{"compound": "hawleyite (cadmium sulfide)", "method": "GGA-PBEsol", "calculated E_gap [eV]": 1.00, "observed": "band gap = 2.4 eV (sphalerite)"}
{"compound": "rhombohedral BAlN₂", "space_group": "R3̄m", "method": "GLLB-SC", "calculated E_gap [eV]": 4.70}
{"compound": "rhombohedral NbTaC₂ (niobium tantalum carbide)", "space_group": "R3̄m", "system": "in the ZrTaC₂ lattice", "method": "GGA-PBEsol", "calculated E_gap [eV]": 0.00}
{"compound": "trigonal SnSi₂ (tin silicide)", "space_group": "P3m1", "method": "GW (G0W0@PBE)", "calculated E_gap [eV]": 0.55}
{"compound": "trigonal ScAlN₂ (scandium aluminum nitride)", "space_group": "P3m1", "system": "in the GaAlN₂ lattice", "method": "GGA-PBEsol", "calculated E_gap [eV]": 2.99}
{"compound": "NaCl-type strontium sulfide", "system": "P = 2 GPa", "method": "HSE", "calculated E_gap [eV]": 3.33, "observed": "SrS (rock salt, Fm-3m) at ambient pressure: band gap = 4.3 eV (indirect)"}
{"compound": "tetragonal Zr₂CN", "space_group": "P4/mmm", "method": "GGA-PBE", "calculated E_gap [eV]": 0.00}
{"compound": "trigonal ZrHfCN", "space_group": "P3m1", "method": "RPBE", "calculated E_gap [eV]": 0.00}
{"compound": "zinc-blende gallium nitride", "method": "GGA-PBE", "calculated E_gap [eV]": 1.57, "observed": "band gap = 3.3 eV (zincblende, 0 K, direct)"}
{"compound": "cubic AgCd intermetallic", "space_group": "Pm3̄m", "system": "+2.4% [111] uniaxial strain, lateral dimensions fixed", "method": "rev-vdW-DF2", "calculated E_gap [eV]": 0.00, "observed": "unstrained AgCd (Pm-3m): band gap = 0 eV (metallic, no gap)"}
{"compound": "rhombohedral lutetium oxyfluoride (LuOF)", "space_group": "R3̄m", "method": "DFT-LDA", "calculated E_gap [eV]": 4.98}
{"compound": "tetragonal CuAgI₂ (copper silver iodide)", "space_group": "P4̄m2", "method": "GFN1-xTB (tight binding)", "calculated E_gap [eV]": 2.61}
{"compound": "tetragonal NaMgSb (sodium magnesium antimonide)", "space_group": "P4/nmm", "method": "DFT-LDA", "calculated E_gap [eV]": 0.97}
{"compound": "cubic rubidium selenide", "system": "-2.25% biaxial strain parallel to (001), zero out-of-plane strain", "method": "HSE06@PBE", "calculated E_gap [eV]": 2.72}
{"compound": "Ga2NP", "space_group": "Pmc21", "method": "GGA-PBE", "calculated E_gap [eV]": 0.23}
{"compound": "tetragonal KMgP (potassium magnesium phosphide)", "space_group": "P4/nmm", "method": "GGA-PBEsol", "calculated E_gap [eV]": 1.74}
{"compound": "cubic boron nitride (BN)", "space_group": "F4̄3m", "system": "P = 8 GPa", "method": "HSE", "calculated E_gap [eV]": 5.98, "observed": "BN (cubic, F-43m) at ambient pressure: band gap = 6.0 eV"}
{"compound": "trigonal TaMo₂C₂N", "space_group": "P3̄m1", "method": "GGA-PBE", "calculated E_gap [eV]": 0.00}
{"compound": "tetragonal SrCd₂Ga₂ intermetallic", "space_group": "I4/mmm", "method": "WC", "calculated E_gap [eV]": 0.00}
{"compound": "CuAu-ordered GaInSb₂", "method": "r²SCANh", "calculated E_gap [eV]": 0.58, "observed": "Ga0.5In0.5Sb (alloy, F-43m): band gap = 0.43 eV"}
{"compound": "tetragonal ScInN₂ (scandium indium nitride)", "space_group": "P4̄m2", "system": "+2% (001) biaxial strain", "method": "HSE", "calculated E_gap [eV]": 2.43}
{"compound": "trigonal AlB₂N₂P", "space_group": "P3m1", "system": "-1% (0001) biaxial strain", "method": "BLYP", "calculated E_gap [eV]": 0.42}
{"compound": "rhombohedral sodium indate (NaInO₂)", "space_group": "R3̄m", "system": "+0.5% strain applied along the [0001] axis", "method": "PBE0@PBE", "calculated E_gap [eV]": 4.18, "observed": "unstrained NaInO2 (R-3m): band gap = 3.9 eV (powder)"}
{"compound": "cubic gold(I) sulfide (Au₂S)", "space_group": "Pn3̄m", "system": "P = 4 GPa", "method": "PBE+D4", "calculated E_gap [eV]": 1.81}